{"compound": "ordered CrI₀.₅ClBr₁.₅", "system": "2D sheet", "method": "PBE", "remark": "doubtful: the cell and its end members may not have kept one structure", "alloy formation energy referenced to the corresponding Cr₂Cl₃Br₃ and Cr₂I₃Br₃ sheets [meV atom⁻¹]": -1.908}